1. copper cadmium aluminum sulfide CuCdAlS3 (space group Cm, No. 8): r2SCAN formation energy -0.91 eV/atom
2. niobium molybdenum sulfide Nb2MoS6 (space group Cm, No. 8): HSE06+D3(BJ) formation energy -1.22 eV/atom
3. AgGaCl4 (space group I-4): r2SCAN formation energy -1.11 eV/atom
4. Cd3MgSTe3 (space group Pm, No. 6): AM05 (remark: doubtful: it includes the strain energy of another functional's geometry) formation energy -0.53 eV/atom
5. La-Ni-Sn compound LaNi2Sn (space group R-3m, No. 166): HSE06 formation energy -0.54 eV/atom
6. Ti-Mo-Zn compound Ti2MoZn3 (space group P4/mmm, No. 123): HSE06 (remark: doubtful: it includes the strain energy of another functional's geometry) formation energy -0.04 eV/atom
7. lanthanum scandium gold silicide LaScAuSi2 (space group I-4m2, No. 119): PBEsol formation energy -0.82 eV/atom
8. magnesium lead tin telluride MgPbSn2Te4 (space group P2/m, No. 10): LDA formation energy -0.41 eV/atom
9. Ga5N4As (space group Imm2, No. 44): PBEsol formation energy -0.36 eV/atom
10. Tl2PBi (space group I-42d): MACE-MPA-0 (machine-learned potential) formation energy 0.22 eV/atom
11. Ta2ZrGe2Si4 (space group C222, No. 21): r2SCAN formation energy -0.41 eV/atom
12. Li4Ge4AsP3 (space group R3m, No. 160): PET-OMat-S (machine-learned potential) formation energy -0.33 eV/atom
13. In3Ag3Te5Se (space group Cm, No. 8): HSE06 formation energy -0.28 eV/atom
14. strontium palladium fluoride SrPdF6 (space group R-3m, No. 166): r2SCAN formation energy -2.57 eV/atom
15. Mg-Pt-Ag compound Mg3Pt2Ag (space group P4/mmm, No. 123): HSE06 formation energy -0.73 eV/atom
16. BaScSn (space group P4/nmm): mBEEF formation energy -0.62 eV/atom
17. LuScS2F2 (space group Imma): r2SCAN formation energy -3.13 eV/atom
18. vanadium ruthenium tantalum oxide VRuTaO6 (space group P42nm, No. 102): r²SCAN+rVV10 (remark: doubtful: it includes the strain energy of another functional's geometry) formation energy -2.37 eV/atom
19. lutetium indium nitride LuInN2 (space group I41/amd, No. 141): LDA formation energy -1.05 eV/atom
20. Ga4In2As3NSb2 (space group P1, No. 1): optB86b-vdW (remark: doubtful: it includes the strain energy of another functional's geometry) formation energy -0.14 eV/atom
21. rock-salt sodium hydride: rev-vdW-DF2 formation energy -0.26 eV/atom [experimental value: formation enthalpy = -0.2917 eV/atom (298 K)]
22. nickel indium telluride Ni5InTe (space group P4/mmm, No. 123): MACE-MPA-0 (machine-learned potential) formation energy -0.05 eV/atom
23. Mg-Cu-Pt-Al compound MgCuPtAl (space group F-43m, No. 216): rVV10 formation energy -0.59 eV/atom
24. ZnHgSSe (space group Pmm2, No. 25): PET-OMat-S (machine-learned potential) formation energy -0.44 eV/atom
25. Mg-Ir-Cu compound Mg4IrCu (space group I422, No. 97): AM05 formation energy -0.21 eV/atom
26. indium zirconium fluoride In2ZrF6 (space group P-3m1, No. 164): rVV10 formation energy -2.96 eV/atom
27. PtS2 (platinum disulphide) (space group P63mc, No. 186): LDA (remark: doubtful: it includes the strain energy of another functional's geometry) formation energy -0.52 eV/atom [experimental value: PtS2 (P-3m1): formation enthalpy = -0.37714 eV/atom (298 K)]
28. Zr-Zn-Ga compound ZrZn2Ga (space group I4/mmm, No. 139): PBEsol formation energy -0.25 eV/atom
29. ordered SnS0.5Se1.5 (space group P-3m1, No. 164): HSE06 (remark: doubtful: it includes the strain energy of another functional's geometry) formation energy -0.39 eV/atom
30. Li4NI (space group R-3m, No. 166): r2SCAN formation energy -0.80 eV/atom
31. HgMg4S2Se3 (space group R3m, No. 160): optB88-vdW (remark: doubtful: it includes the strain energy of another functional's geometry) formation energy -1.21 eV/atom
32. Ni2La2AsP (space group P-6m2, No. 187): r2SCAN formation energy -1.22 eV/atom